crystal; system; functional; remark; shortest bond length N-Ga [Å]; longest bond length N-Ga [Å]
pristine GaN(10-10); "surface N atom (bonded to 4 Ga; 0.1 Å below the adsorbate-free surface's top heavy atom) beside reacted NF3 (split into N2 (with N from the slab, on Ga) and 3 × F (on Ga)), coverage 1.01 per nm²"; r2SCAN+rVV10; other products may be lower; 1.88; 2.17